First-principles data

Li2SbNbO6 [No. 148] by PBE0 => theoretical bandgap energy 5.20 eV
MnNaK3Cl6 [No. 167], spins alternating (0001) planes by r2SCAN => maximum local spin moment 4.479 μB
Ge4SSe3 [No. 2] by rev-vdW-DF2 => m_e* 0.24 mₑ
TiHfS4 [No. 10] by LDA (remark: doubtful: it includes the strain energy of another functional's geometry) => E_f -1.57 eV/atom